compound; functional; remark; result
single Ga atom adsorbed on Ru(0001); transition-state theory on r2SCAN+rVV10; "this method missed its lab check on barriers; the program warned about an electronic state; only a scale, as the barrier is under 3 kT"; single-path hopping rate in the most favourable direction at 400 °C 1.2e+11 s⁻¹
single P atom adsorbed on Al(100); transition-state theory on RPBE with r2SCAN+rVV10's prefactor; the same calculation in r2SCAN+rVV10 missed its lab check on barriers; "single-path hopping rate in the most favourable direction at 25 °C 0.019 s⁻¹; single-path hopping rate in the most favourable direction at 100 °C 14 s⁻¹; single-path hopping rate in the most favourable direction at 250 °C 27000 s⁻¹; single-path hopping rate in the most favourable direction at 400 °C 1.7e+06 s⁻¹"
individual Ag adatom on Cu(111) at +3% (tensile) in-plane biaxial strain; transition-state theory on RPBE with r2SCAN+rVV10's prefactor; "not checked against measurements; only a scale, as the barrier is under 3 kT"; "single-path hopping rate in the most favourable direction at 25 °C 2.4e+11 s⁻¹; single-path hopping rate in the most favourable direction at 100 °C 3.3e+11 s⁻¹; single-path hopping rate in the most favourable direction at 250 °C 4.9e+11 s⁻¹; single-path hopping rate in the most favourable direction at 400 °C 6.2e+11 s⁻¹"